rev-vdW-DF2 gives Al2 Ba1 Mg1 Si1(010) surface (Imm2, No. 44) (9.2 Å film) (remark: doubtful) a DOS near E$_F$ (about ±0.2 eV) of 0.611 states/eV per atom.
DFT-r2SCAN predicts that the (11-20) surface of InAlSbAs (P3m1) (13.0 Å film) has a calculated direct band gap of 1.111 eV.
DFT (LDA) gives Ag1 Co2 Nb1 Ni2 (Imm2, No. 44) (remark: doubtful) a bulk modulus B$_0$ of 248 GPa.
r2SCAN+D3(BJ)-ATM+SOC predicts that C1 S1 Y2 (R-3m, No. 166) has a calculated gap between the highest occupied and lowest unoccupied levels of 0.074 eV.
DFT-r2SCAN predicts that Ni at the Si position (Ni$_{\mathrm{Si}}$) (site 2 of 2) in beta-iron disilicide (1 in 16) (remark: doubtful: the moment doesn't fit the electron count, so bands are partly filled on this k-mesh) has a net spin magnetic moment per cell of 2.109 μ_B and a largest atomic spin magnetic moment of 1.289 μ_B.
HSE12 gives an atomically thin sheet of Cr2 Mn1 O8 an electron affinity of 6.9 eV.
PBEsol+SOC gives the (010) surface of Pu (Fddd) (9.7 Å film) a calculated band gap E$_g$ of 0.0 eV. Measurements on bulk Pu (γ, orthorhombic, Fddd) find a band gap of 0 eV (metallic, no gap).
N12 gives Ga at the Sn position (Ga$_{\mathrm{Sn}}$) in Ir1 Sn2 Zr6 (P-62m, No. 189) (1 in 6) a DOS near E$_F$ (about ±0.4 eV) of 1.015 states/eV per atom.
rMS-RPBEl predicts that a neutral Ga antisite on the Al site (Ga$_{\mathrm{Al}}$) (4-fold site) in ordered SrAu$_2$Ga$_{0.5}$Al$_{1.5}$ (P-4m2, No. 115) (30-atom cell, from the pure elements) (remark: doubtful: it includes the strain energy of another functional's geometry) has an E$_f$ of 0.1 eV.
PET-MAD-S 1.6 (machine-learned potential) gives Be1 Br4 Cu2(100) surface (I-42m, No. 121) (5.6 Å film) a specific surface energy of 0.2 J/m².
PET-OMat-S (machine-learned potential) gives In3 Mg8(100) surface (C2/m, No. 12) (14.4 Å film) a specific surface energy of 0.6 J/m².
SevenNet-l3i5+D3(BJ) (machine-learned potential) predicts that Ca4 O5 Zn1 (I4, No. 79) (remark: without LO-TO splitting) has an ω$_{max}$(Γ) of 439 cm⁻¹.
DFT-PBEsol gives N2 V1 Zr2 (C2/m, No. 12) a DOS near E$_F$ (about ±0.2 eV) of 0.406 states/eV per atom.
DFT (LDA) gives a neutral C vacancy in ZnC (P-3m1) (36-atom cell) (remark: doubtful) a DOS near E$_F$ (about ±0.4 eV) of 0.212 states/eV per atom.
DFT-r2SCAN gives Re substituting for Nb (12-fold site) in Nb5Te4 (I4/m) (1 in 25) a substitution energy of 0.0 eV.
DFT-PBEsol gives As1 Cs2 Tl1 (Amm2, No. 38) an E$_f$ of -0.3 eV/atom.
DFT-HSE06 gives Ge substituting for P in Ag2HPS4 (P1) (1 in 4) (remark: doubtful: it includes the strain energy of another functional's geometry) a substitution energy of 1.0 eV.
r2SCAN+rVV10 predicts that Cu6 Mn1 Pt2(001) surface (C2/m, No. 12) (11.1 Å film) (remark: not the ground state) has a work function φ of 4.9 eV.
DFT-HSE06 gives the (101) surface of Mg2Au3Bi (P4/mmm) (9.5 Å film) a DOS near E$_F$ (about ±0.2 eV) of 0.362 states/eV per atom.
DFT-PBEsol predicts that the (100) surface of LaPdAgSn2 (P4/nmm) (4.6 Å film) has a work function φ of 4.2 eV.
vdW-DF2 predicts that Bi substituting for Se (3-fold site) in Sr2GeSe4 (Ama2) (1 in 16) has a net spin magnetic moment per cell of 1 μ_B and a largest atomic spin magnetic moment of 0.589 μ_B.
r2SCAN+rVV10 gives I6 Mg2 Mn1 (P-31m, No. 162) a lattice parameter a of 7.174 Å, a lattice parameter c of 6.864 Å, a density ρ of 4.695 g/cc, an average nearest-neighbour interatomic distance of 2.908 Å and a mean I–neighbor distance (3 nearest neighbors) of 2.914 Å.
PBEsol+D3(BJ) gives K at the Na position (K$_{\mathrm{Na}}$) in Bi2 Na1 (Fd-3m, No. 227) (25% K) (remark: doubtful) a DOS near E$_F$ (about ±0.4 eV) of 0.386 states/eV per atom.
DFT-HSE06 gives the (010) surface of ScAlGe (Cmcm) (19.6 Å film) a work function φ of 2.8 eV.